Simulation summary

Formula; Space group; System; Theory; Remark; Result
intermetallic Sc2Ag3; #139; -; HSE06; -; density of states within about 0.4 eV of the Fermi level 0.477 states/eV per atom
O4SiTi; #216; neutral V_Si, 24-atom cell; r2SCAN; doubtful; largest spin moment on one atom 0.791 μB